We ran r2SCAN on Y3GaN (No. 221) and found that its shear modulus is 71 GPa and its Young's modulus is 171 GPa.

We ran r2SCAN on La2CoIrB2 (P21) and found that its shear modulus is 33 GPa and its Young's modulus is 89 GPa.

When MgBeNH (No. 166) is calculated with rev-vdW-DF2, the shear modulus is 51.8 GPa and the Young's modulus is 119 GPa.

When SrHfV2MoO11 (No. 9) is calculated with r2SCAN, the shear modulus is 32 GPa and the Young's modulus is 79 GPa.

When Sr2ReC2 (Pnma) is calculated with PBEsol, the shear modulus is 31 GPa and the Young's modulus is 78 GPa.

We ran r2SCAN on TlAu3Ga2O6 (No. 193) and found that its shear modulus is 45 GPa and its Young's modulus is 122 GPa.

When Mg2CdAs2 (No. 156) is calculated with r²SCAN+rVV10, the shear modulus is 26 GPa and the Young's modulus is 68 GPa.

We ran r2SCAN on Rb2BrCl5 (No. 11) and found that its shear modulus is 5 GPa and its Young's modulus is 13 GPa.